Within PET-OMat-S (machine-learned potential), Mg2BeCd2HgSe6 (Pm) is found to have a volume of 26.6 Å³/atom.
ZrMnGe (No. 189) was studied in mBEEF (remark: doubtful: it includes the strain energy of another functional's geometry), where its formation energy equals -0.67 eV/atom.
C8H6F3NO (No. 2) (at a pressure of 3 GPa) was studied in r2SCAN+D3(BJ), where its lowest optical phonon at the zone centre (negative if imaginary) equals 59.17 cm⁻¹.
WO3 (P-421m) was studied in LDA, where its calculated band gap equals 0.92 eV. As measured, WO3 (P21/c) has a band gap of 2.8 eV (approximate).
Within PBEsol, CuBi2S3F (No. 11) (uniaxial strain ∥ [010]: -1%) is found to have an energy relative to the unstrained cell of 0.268 meV/atom and a uniaxial stress, positive in tension of -0.327 GPa.
Within r2SCAN+rVV10, CsRbOsO4 (No. 82) is found to have a volume of 25.8 Å³/atom.
Ti2VW3 (No. 123) was studied in MACE-MPA-0 (machine-learned potential), where its formation energy equals 0.03 eV/atom.
Within HSEsol, Nb2V2Cr6CoNi (P2/m) is found to have a volume of 12.2 Å³/atom.
CaRh3Ga2 (No. 191) was studied in PBEsol, where its formation energy equals -0.63 eV/atom.
Within SevenNet-0 (machine-learned potential), InBi2 (No. 191) is found to have a volume of 31.3 Å³/atom.
Within rev-vdW-DF2, CaAu2GeS2Se2 (No. 5) (biaxial ε∥ = -1.2%, (100) plane) is found to have a hole mass (harmonic mean over directions) of 0.599 m_e, an energy relative to the unstrained cell of 0.977 meV/atom and a mean in-plane stress, positive in tension of -0.493 GPa.
BaCaMnO4 (No. 107) was studied in HSE06, where its volume equals 13.2 Å³/atom.
In2PSb (P-4m2) (at 1.5 GPa) was studied in LDA, where its volume equals 22.7 Å³/atom.
Within r2SCAN, HgGeS (No. 156) is found to have a calculated smallest direct gap of 1.569 eV.
CoNi5Al (No. 107) was studied in PBEsol, where its net magnetic moment equals 0.53 μB/atom.
BeCdZn2TeSe3 (No. 6) was studied in r2SCAN, where its mean electron effective mass equals 0.13 m_e.
Within HSE06+D3, InSe (C2/m) (+2% uniaxial strain along [100]) is found to have an energy relative to the unstrained cell of 2.487 meV/atom and a uniaxial stress, positive in tension of 1.325 GPa.
Within HSEsol, Zr2WGe6 (No. 21) is found to have a volume of 16.4 Å³/atom.
ScIn2Se4 (No. 166) was studied in r2SCAN+D3(BJ), where its formation energy equals -1.04 eV/atom.
Within PBEsol, LiTaPt2 (No. 123) (remark: without LO-TO splitting) is found to have a highest zone-center phonon frequency of 472 cm-1.
Within EAM (force field), Co3AgCu4 (No. 25) is found to have a volume of 12.4 Å³/atom.
MgAu2F8 (No. 97) was studied in LDA, where its hole mass (harmonic mean over directions) equals 1.859 m_e.
C5OsSe5 (C2/c) (on the lattice of C5FeSe5) was studied in r2SCAN, where its mean electron effective mass equals 1.87 m_e.
Na2CoF2Cl2 (C2/m) (spins parallel) was studied in PBEsol, where its largest spin moment on one atom equals 2.536 μB.
Within r2SCAN+rVV10, Sn4GeTe5 (R-3m) (remark: doubtful: it includes the strain energy of another functional's geometry) is found to have a formation energy of -0.22 eV/atom.
Within r2SCAN, a sheet of HfSn2S6 is found to have an electron affinity of 5.56 eV.
Within mBEEF, Hf2ZrPbO8 (No. 111) is found to have a volume of 11.3 Å³/atom.
Within optB88-vdW, Sr (Im-3m) is found to have a density of states within about 0.2 eV of the Fermi level of 1.050 states/eV per atom and a mean Fermi velocity of 3.077 10⁵ m/s.
Within PBEsol, HT-TiPtGe ((001) biaxial strain, ε∥ = -2.25%, ε⊥ = 0) is found to have an energy relative to the unstrained cell of 22.50 meV/atom and a mean in-plane stress, positive in tension of -10.50 GPa.
Ni2CuAl3 (No. 156) was studied in MACE-MPA-0 (machine-learned potential), where its lowest optical phonon at the zone centre (negative if imaginary) equals 64.29 cm⁻¹.
CoPtFe5 (No. 160) was studied in EAM (force field), where its shear modulus (Hill average) equals 36.11 GPa, its Young's modulus (Hill average) equals 99.60 GPa, its elastic constant C11 equals 229.9 GPa, its elastic constant C12 equals 110.7 GPa, its elastic constant C13 equals 76.91 GPa and its elastic constant C33 equals 247.2 GPa.
An ultrathin sheet of InTe (keeping the InSe lattice) was studied in revTPSS, where its ionization energy equals 4.85 eV.